DFT results

[LAK] ordered W0.875Mo0.125 (space group No. 12), Ta-on-W substitution (Ta_W) (site 3 of 4), substitution level 1/21 (remark: doubtful: it includes the strain energy of another functional's geometry): substitution energy E_sub = -0.49 eV
[DFT (PBE)] Zr3Ge3N8 (space group R3), Sc substituting for Zr, 1 in 6 (remark: doubtful: it includes the strain energy of another functional's geometry): substitution energy E_sub = 1.03 eV
[DFT (r2SCAN)] ordered Hf0.5Zr0.5C (space group No. 166), B-on-C substitution (B_C), substitution level 1/14: substitution energy E_sub = 1.37 eV
[DFT (PBEsol)] In5AlN6 (space group No. 156), As-on-N substitution (As_N) (site 1 of 6), substitution level 1/18 (remark: doubtful: it includes the strain energy of another functional's geometry): substitution energy E_sub = 1.45 eV